compound & symmetry & theory & remark & energy relative to the composition-weighted average of IrAsTe and IrSbTe in their Pca21 forms [meV/atom] \\
\hline
Ir4SbAs3Te4 & P1 & r2SCAN0 & doubtful: it includes the strain energy of another functional's geometry & 21.74 \\